When HfC (Fm-3m) is measured, the bulk modulus is 241 GPa (298 K). Calculations on zinc-blende HfC (F-43m) with PET-OMat-S (machine-learned potential) yield a bulk modulus K of 154 GPa.
With DFT (LDA), we obtain for Bi2Te3 (R-3m) (+1.6% biaxial strain in the (0001) plane) a lowest zone-centre optic mode frequency (negative when imaginary) of 43.42 cm-1.
Calculations on Ba3ZrTi2O9 (P4mm) with DFT-PBEsol yield a unit-cell parameter a of 4.053 Å, a c of 12.13 Å, a crystal density of 6.188 g/cm³, a mean distance to the closest neighbouring atom of 2.145 Å, a shortest Ti–neighbor distance in the first coordination shell of 1.871 Å and a longest Ti–neighbour distance in the first coordination sphere of 2.057 Å.
Calculations on A15 Mo3Ga with DFT (LDA) yield a density of states N(E) averaged over approximately E_F ± 0.2 eV of 0.440 states/eV per atom.
Calculations on ordered AuBr0.5Cl0.5 (I41md) with PBE+D3(BJ) yield a volume per atom of 26.3 Å3/atom.
Calculations on ordered GeS0.2Te0.8 (I4/mmm) with PET-MAD-S 1.6 (machine-learned potential) yield a volume per atom of 25.4 Å3/atom.
With SevenNet-l3i5 (machine-learned potential), we obtain for ordered Hf1.5Zr0.5N (Imma) a bulk modulus K of 176 GPa.
With DFT-PBE, we obtain for MnGa4 (Im-3m) (remark: doubtful) a density of states N(E) averaged over approximately E_F ± 0.4 eV of 0.349 states/eV per atom.
In the lab, SiO2 (P6222) shows a = 5.01, c = 5.47 Å (β-quartz, high-temperature phase) and a density of 2.53 g/cm³ (β-quartz, high-temperature form). With DFT-PBEsol, we obtain for SiO2 (P6222) a unit-cell parameter a of 5.083 Å, a c of 5.563 Å, a crystal density of 2.404 g/cm³ and a mean distance to the closest neighbouring atom of 1.617 Å.
With PET-OMat-S (machine-learned potential), we obtain for ordered W0.5Mo0.5N (P-3m1) (-1% biaxial strain in the (0001) plane) a ΔE vs. the undeformed cell of 4.396 meV atom⁻¹ and a mean in-plane stress σ_∥ (positive = tensile) of -7.114 GPa.
Calculations on YSc2GaN4 (I-4m2) with HSEsol yield a theoretical energy band gap of 1.65 eV.
Calculations on ordered MgTi0.5Hf0.5O3 (R3) with LAK yield a volume per atom of 10.9 Å3/atom.
Calculations on La2FeAlO6 (R-3) with r2SCANh (remark: not the ground state) yield a largest atomic spin magnetic moment of 4.020 μB.
With DFT-PBEsol, we obtain for ZrSi3O8 (R3m) a theoretical energy band gap of 4.62 eV.
Calculations on beta-B2HfO5 (+6.75% shear strain between [001] and [010]) with SevenNet-0 (machine-learned potential) yield a ΔE vs. the undeformed cell of 16.39 meV atom⁻¹ and a shear stress τ of 8.972 GPa.
Calculations on Ga7P4As3 (R3) with GFN1-xTB (tight binding) (remark: without LO-TO splitting) yield a maximum zone-center phonon frequency (no LO-TO splitting) of 327 cm-1.
With HSE06@PBE, we obtain for SnFCl (P4/nmm) a theoretical direct gap E_g,dir of 3.895 eV.
Calculations on ordered Cs0.5Na0.5F (R-3m) with GW (G0W0 from PBE) yield a theoretical energy band gap of 8.62 eV.
With RPBE, we obtain for Ti3VO8 (P-4m2) (at 7.5 GPa) a density of states N(E) averaged over approximately E_F ± 0.4 eV of 0.229 states/eV per atom, a spin polarization near the Fermi level of 90.12 % and a largest atomic spin magnetic moment of 0.939 μB.
With DFT-PBE, we obtain for La4PbSb2 (I-42d) (+1.6% biaxial strain in the (001) plane) a volume per atom of 34.1 Å3/atom.
With DFT-PBEsol, we obtain for Zn2STe (R3m) (+2.25% uniaxial strain along [0001], other dimensions held) a lowest zone-centre optic mode frequency (negative when imaginary) of 52.82 cm-1.
Calculations on ordered Sn0.25Si0.75O2 (C2) (at 3 GPa) with DFT-PBEsol yield a directional harmonic mean hole mass ⟨1/m_h*⟩⁻¹ of 2.646 m₀.
With PBE+U, we obtain for Mn3O2F4 (P42/mnm) a formation energy of -2.55 eV atom⁻¹.
Calculations on FePtNi2 (P-6m2) with DFT-PBE yield a volume per atom of 12.6 Å3/atom.